Computed values

- HfZrO4 (space group Pc), Al on Hf's site next to C on O's site, an ordered alloy, in its lowest form at each charge: DFT-HSE06 (remark: the supercell may bias an open shell's anisotropy; not checked against measurements) slope of the defect formation energy versus biaxial strain in the (001) plane (tensile positive) for charge state 0 -8 meV/%, ∂E_form/∂ε for [100] uniaxial loading with free lateral relaxation, tensile strain positive, charge 0 29 meV/%
- vapor-phase elimination of atomic Cl from YHCl₂ to give YHCl: r2SCAN-D4//ωB97X-D3(BJ) (remark: not checked against measurements) 0 K bond dissociation energy 5.36 eV
- gas-phase abstraction from Ga(CH₃)₃ by atomic hydrogen to form Ga(CH₂)(CH₃)₂ and H₂: transition-state theory with Eckart tunneling on ωB97M-V//ωB97X-D3(BJ) log10 k at 100 °C (high-pressure limit, k in cm³ molecule⁻¹ s⁻¹) -14.6, log10 k at 200 °C (high-pressure limit, k in cm³ molecule⁻¹ s⁻¹) -13.8, log10 k at 300 °C (high-pressure limit, k in cm³ molecule⁻¹ s⁻¹) -13.2, log10 k at 400 °C (high-pressure limit, k in cm³ molecule⁻¹ s⁻¹) -12.7
- transition state of the gas-phase reaction Hf(CH3O)(MeCp)2(CH3) + SiH3OH → Hf(OSiH3)(CH3O)(MeCp)2 + CH4, singlet path; second reactant: a molecular model of a lone silanol, in its smallest model; surface modeled: silica: ωB97X-D3(BJ) abs(ν_imag) 1035 1/cm, Hf–H distance for the extra bond between the two reactants 2.17 Å, MBO(Hf–H) for the additional bond between reactants 1 and 2 0.19, O–Si distance for the extra bond between the two reactants 2.14 Å, MBO(O–Si) for the additional bond between reactants 1 and 2 0.33, Hirshfeld partial charge summed over the first reactant's atoms 0.22 e
- isolated neutral Al–Ir atom pair, putative electronic ground state: scalar-relativistic r2SCAN HOMO eigenvalue at an interatomic distance of 2 Å -4.97 eV
- TiSi₂ (space group Fddd), O atoms randomly occupying interstitial sites, 6.2 defects per 100 lattice sites, static lattice, directionally averaged: r2SCAN + Kubo-Greenwood on PBEsol geometries (remark: not checked against measurements; the interstitials may not be on their most stable site; another site could change it twofold or more) residual resistivity ρ_0 133 uOhm cm, residual resistivity per unit defect concentration 21 μΩ cm per % of sites
- ZrSi₂ (space group Cmcm), (001)-oriented surface, axes: 3.7 × 14.8 × 3.7 Å: optB88-vdW//rev-vdW-DF2 (remark: not checked against measurements) work function φ 4.50 eV; vs experiment: ZrSi2 (Cmcm): work function 3.95 eV
- monoclinic Ga₂O₃, interstitial H atom next to an interstitial H atom, global-minimum configuration found for each charge state: DD-r2SCAN (remark: the pair may not be bound; not checked against measurements) lowest principal value of the defect elastic dipole, q = +2, Fermi energy at the valence-band maximum (expansion positive) 4.5 eV, median eigenvalue of P_ij for q = +2 and E_F = E_v (positive = lattice expansion) 6.9 eV, highest elastic dipole principal value for the defect with charge +2, Fermi level at the top of the valence band (expansion positive) 10.0 eV
- isolated neutral Be–Si atom pair, ΔE = E_pair − ΣE_atom, lowest electronic state identified: scalar-relativistic LDA (remark: not checked against measurements) interaction energy ΔE_int at 1.2 Å 10.18 eV, interaction energy ΔE_int at 1.3 Å 6.561 eV, interaction energy ΔE_int at 1.4 Å 3.877 eV, interaction energy ΔE_int at 1.5 Å 1.687 eV, interaction energy ΔE_int at 1.6 Å 0.117 eV, interaction energy ΔE_int at 1.8 Å -1.573 eV
- Zr (space group P6₃/mmc), substitutional V solute on the Zr site at the (0001) deformation fault (I2): RPBE on r2SCAN geometries (remark: not checked against measurements) segregation energy at the site closest to the fault plane (negative = bound) -0.047 eV, ΔE_seg (most favorable site near the fault, negative = segregation favored) -0.085 eV
- dehydrated a-SiO₂ surface carrying free OH groups (1.4 per nm²) alongside strained, exposed Si atoms, N atom (bonded to 2 C, and to Si of the surface) of intact adsorbed pyridine, coverage 0.69 × 10¹⁴ cm⁻²: r2SCAN ΔSCF on r2SCAN+rVV10 geometries (remark: its lab check passed, but had no case like this; one small patch, and a learned potential made the glass; the surface is metastable, as it has a lower form) N 1s XPS peak position on a binding-energy scale zeroed at the adsorbate-free surface's vacuum level and calibrated with one measured line 407.01 eV
- amorphous MgSiO3, reaction Si-O + H2O → Si-OH + H-O of one molecule with one Si-O bond, mean over 3 typical bonds: r2SCAN+rVV10 (remark: barely checked against measurements; a learned potential made the glass; probably about 0.2 eV too low, to judge by coupled cluster on molecules; the search is unsure in glasses with a metal; at some sites the attacked bond doesn't fully break) TS energy (relative to the isolated molecule and bare glass) 1.26 eV
- otherwise H-covered Si(110), band of the bend of SiH bonded to three Si (4 modes per cell) at the reacting site before the step GeH3* → GeH* + H2(g) (at two bonded surface atoms (Si-GeH3 and Si-H)), 1.3 nm² cell: DFT-PBEsol intensity-weighted harmonic frequency ΣI_iω_i/ΣI_i 593 1/cm
- RhF⁻ + NH₂ dissociation channel of gas-phase RhF(NH₂)⁻: ωB97M-V//ωB97X-D3(BJ) (remark: not checked against measurements; a ground state's spin is unsure) dissociation energy D_0 3.57 eV
- amorphous indium zinc oxide with an atomic In:Zn ratio of 2:1, 17 O atoms (those within 4 Å of the defect) at an O vacancy holding one H (charge -1; as H on metal; the missing O was bonded to 3 In; nearest metals In at 1.5 Å, In at 2.1 Å, In at 2.4 Å, Zn at 2.4 Å and In at 3.6 Å): DFT-r2SCAN (remark: not checked against measurements; a learned potential made the glass; it may ionize in a larger cell; metals trap two of the electrons, and in HSE06 such forms are almost never as stable as charge +1; includes a lasting rearrangement of the glass; without the cell's charged background, about 0.2 eV higher per unit of positive charge) initial-state ⟨E_B(defect) − E_B(no defect)⟩ for the O 1s level of the same atoms 0.04 eV
- CN on the Ni/Si-terminated (111) surface of NiSi: r2SCAN+rVV10//rev-vdW-DF2 (remark: the same calculation in rev-vdW-DF2 missed its lab check) formation energy relative to CH₄(g), NH₃(g) and H₂(g) 2.50 eV
- the gas-phase silylation IrH(CO)4 + Si2H6 → Ir(SiH3)(CO)4 + SiH4: ωB97X-D3(BJ) interatomic distance R(Ir-Si) of the newly created bond in the first product 2.44 Å, Mayer bond order (MBO) of the newly formed Ir–Si bond in the first product 0.76, Hirshfeld charge of Ir in the first product -0.03 e, length of the newly formed Si–H bond in the second product 1.48 Å, MBO of the newly formed Si–H bond in product 2 0.96, Hirshfeld charge at the Si center of the second product 0.29 e
- hydroxylated α-Al₂O₃ (0001) facet with bridge-bonded OH at a surface concentration of 15.3/nm², Hf atom (bonded to 4 O, and to O of the surface) of intact adsorbed Hf(OiPr)4, coverage 0.73 × 10¹⁴ cm⁻²: HSE06 ΔSCF on r2SCAN+rVV10 geometries (remark: its lab check passed, but had no case like this; its calibration, in a metal, may not carry over; less sure for a transition metal in a compound) Hf 4f7/2 XPS peak position on a binding-energy scale zeroed at the adsorbate-free surface's vacuum level and calibrated with one measured line 20.75 eV
- a-InGaZnO (In:Ga:Zn = 3:2:1), Ga atom (with a share of the trapped electrons; neighbours O at 1.89, 1.91 and 1.94 Å; nearest metal Zn at 2.70 Å; 1.74 Å from the defect) at an O vacancy (charge 0; the missing O was bonded to 2 In, 1 Ga and 1 Zn; nearest metals Zn at 1.7 Å, Ga at 1.7 Å, In at 2.6 Å, In at 3.0 Å and In at 3.7 Å): LAK ΔSCF on r2SCAN geometries (remark: not checked against measurements; a learned potential made the glass) Ga 2p XPS binding energy shift vs. the mean over Ga atoms in the defect-free film -0.73 eV
- amorphous In-Ga-Zn oxide (In:Ga:Zn = 2:1:1), O atom (bonded to 2 In and 1 Zn; to 3 In and 1 Zn without the defect; 3.14 Å from the defect) at an O vacancy (charge 0; the missing O was bonded to 3 In and 1 Zn; nearest metals Zn at 1.8 Å, In at 1.9 Å, In at 2.1 Å, In at 2.2 Å and In at 3.6 Å): LAK on r2SCAN geometries (remark: such values missed their lab check; a learned potential made the glass; includes a lasting rearrangement of the glass) oxygen-17 quadrupolar coupling C_Q 4.26 MHz
- (111) surface of cubic bixbyite Y₂O₃, initially clean, after substitution of 2 Cl for each of 0.5 O atoms per nm², 1.94 nm^2 surface supercell: r2SCAN+rVV10 (remark: from a provisional projection) mean Cl-Y ICOHP for added Cl bonded to 3 Y -2.24 eV, mean ICOBI per Cl–Y bond, added Cl with 3 Y neighbours 0.32
- gaseous P(vinyl)2, name: divinylphosphorus: r2SCAN-D4//ωB97X-D3(BJ) (remark: not checked against measurements) vertical ionization energy 7.62 eV, adiabatic ionisation energy 7.59 eV, EA_vert 1.18 eV, adiabatic electron affinity (AEA) 1.32 eV, anion VDE 1.34 eV
- the gas-phase oxidative addition Co(CO)2(NO) + H2O → CoH(OH)(CO)2(NO): ωB97X-D3(BJ) length of the reacting O–H bond in the second reactant 0.96 Å, MBO(O–H) for the reacting bond in the second reactant 1.00, q(O) (Hirshfeld, second reactant) -0.33 e
- gaseous BCl(PH3), name: chloro(phosphine)boron: PBE0-D3(BJ)//ωB97X-D3(BJ) (remark: not checked against measurements; a ground state's spin is unsure; the neutral has a lower form) vertical ionization energy 8.81 eV, adiabatic ionisation energy 6.68 eV, adiabatic electron affinity (AEA) for forming the rearranged anion 3.36 eV
- SrTiO₃/BaTiO₃ superlattice (perovskite structure, (111) orientation), 2 and 2 cation planes in turn, stress-free, space group Cm, pseudocubic axes a ≤ b ≤ c, single domain at 0 K and fixed strain: DFT-PBEsol (remark: the same calculation in r2SCAN+rVV10 missed its lab check; seems to include a switch that may be irreversible; the cell is polar, so this may be a frozen ferroelectric's response; omits the quantum motion that keeps real SrTiO3 non-polar) mean out-of-plane relative permittivity over a field sweep of ±1 MV cm⁻¹ 402, polarization induced by 1 MV/cm (normal to the layers, in the stiffer sense) 27.54 μC/cm², energy density stored at 1 MV/cm (normal to the layers, in the stiffer sense) 6.28 J/cm³, polarization induced by 1 MV/cm (normal to the layers, in the softer sense) 43.45 μC/cm², energy density stored at 1 MV/cm (normal to the layers, in the softer sense) 6.35 J/cm³
- clean (0001) surface of ruthenium, C atom (bonded to 3 H and C) of intact adsorbed EtI, coverage 0.99 × 10¹⁴ cm⁻²: RPBE ΔSCF on r2SCAN+rVV10 geometries (remark: its lab check passed, but had no case like this; at best metastable, as a reacted form is lower) C 1s binding energy (referenced to the Fermi level, calibrated to one measured line) 284.82 eV
- gas-phase dissociation GaCl3(C2H4)⁺ (in loosely held pieces) → GaCl2(C2H4)⁺ + Cl: ωB97M-V//ωB97X-D3(BJ) (remark: not checked against measurements; DFT may falsely share the charge between the ion's pieces) dissociation energy D_0 1.31 eV
- pyridine adsorbed on fluorinated monoclinic ZrO2(-111), with 18.0 F per nm², coverage 0.75 × 10¹⁴ cm⁻², molecular state: ωB97M-V//r2SCAN+rVV10 (remark: not checked against measurements; the surface is metastable, as it has a lower form; a bond of the surface opens) E_ad (negative values indicate attraction to the surface) -1.43 eV
- amorphous InGaZnO₄ generated with a cooling rate of 3 K/ps, O atom (bonded to 1 In, 1 Ga and 2 Zn; 2.90 Å from the defect) at interstitial H (charge -1; as a hydroxyl; nearest metals Ga at 2.4 Å, Ga at 2.5 Å, Zn at 2.5 Å, Ga at 2.6 Å and In at 2.7 Å): HSE06 on r2SCAN geometries (remark: such values missed their lab check; a learned potential made the glass; metals trap two of the electrons, and in HSE06 such forms are almost never as stable as charge +1; includes a lasting rearrangement of the glass) oxygen-17 quadrupolar coupling C_Q -3.93 MHz
- monoclinic (P21/c) Hf0.5Zr0.5O2 with Y on 6.25% of the cation sites, compensating vacancies on 1.56% of the O sites and uncompensated vacancies on 3.12% of the O sites, stress-free, one quasi-random Hf15Zr15Y2O61 cell: DFT (LDA) (remark: not checked against measurements; the gap is narrow, which makes responses unsure; only r2SCAN+rVV10 found the lowest electronic state) mean static relative permittivity at constant strain 19.7, average ion-clamped dielectric constant ε_∞ 5.77, lowest principal static κ at fixed strain 17.5, intermediate principal static dielectric constant (strain-clamped) 20.4, highest principal component of the static clamped-strain permittivity 21.1
- ScAuSi (space group P-6m2), r2SCAN structure: DFT-r2SCAN ballistic conductance per unit area across the (0001) plane 0.0603 ×10¹⁵ S/m², ballistic conductance per unit area across the (101̄0) plane 0.0668 ×10¹⁵ S/m², ballistic conductance per unit area across the (112̄0) plane 0.0668 ×10¹⁵ S/m², ballistic conductance per unit area across the (101̄1) plane 0.0690 ×10¹⁵ S/m²
- SiHF₃ on a tetragonal MoSi₂(110) surface terminated by both Mo and Si atoms: r2SCAN+rVV10//rev-vdW-DF2 (remark: the same calculation in rev-vdW-DF2 missed its lab check) adsorption energy, with more negative values meaning stronger binding -1.20 eV, formation energy relative to HF(g), SiH₄(g) and H₂(g) -5.35 eV